Calculated properties

| Crystal | Space group | System | Functional | Remark | Result |
|---|---|---|---|---|---|
| Li-In-Ga compound LiInGa₂ | No. 123 | - | anisotropic Eliashberg theory in PBEsol | - | Tc (aniso. Eliashberg) 4.5 K |
| Y₃AlN₂ (yttrium aluminum nitride) | No. 194 | - | rev-vdW-DF2 | - | ρ 4.88 g/cm3; decomposition energy (negative if stable) 92 meV per atom; density of states at the Fermi level 0.37 per eV per atom |
| F₂KNb₂O₄ | No. 154 | - | r²SCAN, from the Fermi surface | - | mean plasma energy ħω_p 3.17 eV |
| Cu₂Pd₃O₅ (copper palladium oxide) | No. 84 | - | r²SCAN+U | - | maximum local moment m_max 0.63 μB; magnetization 0.00 T; energy of the lowest non-ferromagnetic order relative to the ferromagnetic state -36 meV per magnetic atom |
| BeCu₂Se₄Si | No. 7 | - | DFT-r2SCAN | - | incompressibility 75 GPa |
| C₈F₁₈Li₁₈Mn₄Ni₃O₂₄Zn | No. 2 | - | DFT-r2SCAN | - | r2SCAN harmonic volumetric specific heat at 298 K 3.25 MJ/(m³·K) |
| LiAlSiTe4 | Pm | temperature: 300 | Boltzmann equation in PET-MAD, on a structure that the potential relaxed and DFT didn't | - | average κL at 300 K (MLIP, BTE) 6.14 W/m-K; κL along the highest-κL direction (BTE, MLIP, 300 K) 10.50 W/m-K; lattice contribution to the thermal conductivity at 300 K, minimized over direction (Boltzmann equation, ML interatomic potential) 1.56 W/m-K; max-to-min anisotropy ratio of the phonon thermal conductivity at 300 K from BTE calculations with a machine-learned force field 6.73; isotropic average of κl at 300 K in the absence of isotopic disorder (MLFF-based Boltzmann transport calculation) 6.42 W/m-K; average phonon broadening relative to mode frequency at 300 K from the BTE with a machine-learning force field 1.00 % |
| lithium zinc orthogermanate | No. 31 | - | DFT-PBEsol | - | incompressibility 91 GPa |
| TlHoTe₂ (thallium holmium telluride) | No. 166 | - | r²SCAN+rVV10 | 4f moments left out | magnetic moment 0.00 μB/atom |
| Y₃InC₂ (yttrium indium carbide) | No. 63 | (010) facet | DFT-r2SCAN | - | electron work function 4.03 eV |
| GaGeNO₂ | No. 12 | - | DFT-HSE06 | - | calculated band gap 3.72 eV |
| ordered InAs₀.₁₂₅P₀.₈₇₅ | No. 216 | - | r²SCAN+rVV10 | - | ΔEf -0.35 eV per atom |
| Cd₄S₂SeTe | No. 121 | - | an optimally tuned hybrid (PBE-based, with a spin-orbit correction) | - | calculated band gap indirectness (E_dir − Eg) from the optimally tuned hybrid 0.00 eV |
| Mg-Ru-Pt-In compound Mg₂RuPtIn₂ | No. 134 | (101) facet | DFT-r2SCAN | - | E_surf 1.24 J/m² |
| Sr₂AlRhO₆ (strontium aluminum rhodium oxide) | No. 225 | - | r²SCAN, from the Fermi surface | - | mean plasma energy ħω_p 2.10 eV |
| Sc₅ZrN₄ (scandium zirconium nitride) | No. 12 | - | DFT-r2SCAN | - | ΔEf -1.71 eV per atom |